Calculated properties

* gaseous BMe2(acac)⁺, doublet, cation of: (acetylacetonato)dimethylborane: ωB97X-D3(BJ) highest spin population of a single coordinated methyl group from Hirshfeld analysis 0.70, acetylacetonato ligand Hirshfeld spin population 0.13